Simulation summary

crystal  symmetry  theory  result
YZn11  I41/amd  r²SCAN  ρλ product along the least favorable axis 25.0 ×10⁻¹⁶ Ω m²
PdPtTe3  R-3m  r2SCAN+rVV10  ρλ product along the least favorable axis 46.1 ×10⁻¹⁶ Ω m²
Ta$_{3}$VRu$_{2}$  Cmmm  r²SCAN  ρλ product along the least favorable axis 21.8 ×10⁻¹⁶ Ω m²
Rh$_{18}$Zn$_{11}$B$_{8}$  P4/mbm  r²SCAN  ρλ product along the least favorable axis 62.2 ×10⁻¹⁶ Ω m²
SrRu$_{2}$Si$_{2}$  Fddd  r²SCAN  ρλ product along the least favorable axis 97.1 ×10⁻¹⁶ Ω m²
Hf$_{2}$Ag$_{3}$In$_{2}$  C2/m  r²SCAN  ρλ product along the least favorable axis 21.8 ×10⁻¹⁶ Ω m²
Ti$_{2}$RuAl$_{3}$  P6$_{3}$/mmc  r²SCAN  ρλ product along the least favorable axis 36.0 ×10⁻¹⁶ Ω m²; degree of spin polarization of the current 20 %
SrZnSn  P63/mmc  r²SCAN  ρλ product along the least favorable axis 205 ×10⁻¹⁶ Ω m²
TiTa  P2$_{1}$/m  r²SCAN  ρλ product along the least favorable axis 16.9 ×10⁻¹⁶ Ω m²; degree of spin polarization of the current 8 %
Zr$_{2}$CN  P4/mmm  r²SCAN  ρλ product along the least favorable axis 11.9 ×10⁻¹⁶ Ω m²
CoCrTe6  R-3  r²SCAN  ρλ product along the least favorable axis 44.9 ×10⁻¹⁶ Ω m²
Mg$_{2}$IrAu  P4/mmm  r²SCAN  ρλ product along the least favorable axis 16.1 ×10⁻¹⁶ Ω m²
Sr$_{4}$Al$_{5}$Si$_{6}$  Cmc2$_{1}$  r²SCAN  ρλ product along the least favorable axis 74.4 ×10⁻¹⁶ Ω m²
MgCr$_{6}$Ge$_{6}$  Amm2  r²SCAN  ρλ product along the least favorable axis 111 ×10⁻¹⁶ Ω m²
KAg2IrF8  P2/m  r²SCAN  ρλ product along the least favorable axis 903 ×10⁻¹⁶ Ω m²; degree of spin polarization of the current -100 %
Ti$_{6}$GaC$_{4}$  Cmcm  r²SCAN  ρλ product along the least favorable axis 25.1 ×10⁻¹⁶ Ω m²
YGaGe  Cc  r²SCAN  ρλ product along the least favorable axis 91.7 ×10⁻¹⁶ Ω m²
Y$_{3}$Mg$_{3}$IrCuZn  P$\bar{6}$  r²SCAN  ρλ product along the least favorable axis 21.3 ×10⁻¹⁶ Ω m²
Ba$_{2}$AgAu$_{4}$In$_{3}$  P$\bar{4}$m2  r²SCAN  ρλ product along the least favorable axis 28.1 ×10⁻¹⁶ Ω m²
Y$_{3}$Pt$_{2}$Sn$_{3}$  P$\bar{6}$2m  r²SCAN  ρλ product along the least favorable axis 24.5 ×10⁻¹⁶ Ω m²
La$_{5}$PtCu$_{2}$  I4/mcm  r²SCAN  ρλ product along the least favorable axis 35.8 ×10⁻¹⁶ Ω m²; degree of spin polarization of the current 4 %
Ag2PtIn  P4/mmm  r²SCAN  ρλ product along the least favorable axis 11.7 ×10⁻¹⁶ Ω m²
Sr$_{2}$Zn$_{3}$Ga  Cm  r²SCAN  ρλ product along the least favorable axis 30.2 ×10⁻¹⁶ Ω m²
Ag$_{2}$InS$_{3}$  Fdd2  r²SCAN  ρλ product along the least favorable axis 46.6 ×10⁻¹⁶ Ω m²